First-principles data

NbCs₃O₄ (Imm2, no. 44) (-1.5% biaxial strain in the (001) plane) was studied in PET-OMAD-S (machine-learned potential), where its ΔE vs. the undeformed cell equals 1.629 meV atom⁻¹ and its average in-plane stress (tensile positive) equals -0.710 GPa.

Within SevenNet-l3i5 (machine-learned potential), Sc₆O (P-31m, no. 162) (-2.4% biaxial strain in the (0001) plane) is found to have a ΔE vs. the undeformed cell of 13.57 meV atom⁻¹ and an average in-plane stress (tensile positive) of -4.231 GPa.

Within MACE-MPA-0 (machine-learned potential), scheelite-type LuVO4 (I41/a) (-1.2% biaxial strain in the (110) plane) is found to have a ΔE vs. the undeformed cell of 1.826 meV atom⁻¹ and an average in-plane stress (tensile positive) of -2.037 GPa.

FeRuP₄ (P2/m, no. 10) (+2% biaxial strain in the (001) plane) was studied in r²SCAN, where its ΔE vs. the undeformed cell equals 15.14 meV atom⁻¹ and its average in-plane stress (tensile positive) equals 8.760 GPa.

In₄SiS₄ (Cc, no. 9) (+2% uniaxial strain along [010]) was studied in SevenNet-l3i5 (machine-learned potential), where its ΔE vs. the undeformed cell equals 0.351 meV atom⁻¹ and its uniaxial stress (+ tensile, − compressive) equals 0.199 GPa.

Within MEAM (force field), AlPt₂ (Pmma, no. 51) (-3% biaxial strain in the (100) plane) is found to have a ΔE vs. the undeformed cell of 28.59 meV atom⁻¹ and an average in-plane stress (tensile positive) of -10.43 GPa.

Zn₄Hg₃CdSe₈ (P3m1, no. 156) (+1.6% biaxial strain in the (10-10) plane) was studied in MACE-MPA-0 (machine-learned potential), where its ΔE vs. the undeformed cell equals 3.195 meV atom⁻¹ and its average in-plane stress (tensile positive) equals 1.182 GPa.

Within BEEF-vdW, Hf2Zr2Se7Te (Pm) (+1.5% uniaxial strain along [100], other dimensions held) is found to have a ΔE vs. the undeformed cell of 1.758 meV atom⁻¹ and a uniaxial stress (+ tensile, − compressive) of 1.351 GPa.

Within optB88-vdW, PdBaS₂ (Cmcm, no. 63) (-3% biaxial strain in the (001) plane, other dimensions held) is found to have a ΔE vs. the undeformed cell of 19.75 meV atom⁻¹ and an average in-plane stress (tensile positive) of -4.364 GPa.

w-indium nitride (+2.25% biaxial strain in the (0001) plane) was studied in r²SCAN, where its ΔE vs. the undeformed cell equals 11.89 meV atom⁻¹ and its average in-plane stress (tensile positive) equals 5.434 GPa.

Pd4AuCuSn2 (Pmmm) (-3% biaxial strain in the (001) plane) was studied in PET-OMat-S (machine-learned potential), where its ΔE vs. the undeformed cell equals 15.61 meV atom⁻¹ and its average in-plane stress (tensile positive) equals -5.356 GPa.

Fe₅B₂Si (I4/mcm, no. 140) (+1.6% uniaxial strain along [100]) was studied in MACE-MPA-0 (machine-learned potential), where its ΔE vs. the undeformed cell equals 1.767 meV atom⁻¹ and its uniaxial stress (+ tensile, − compressive) equals 3.663 GPa.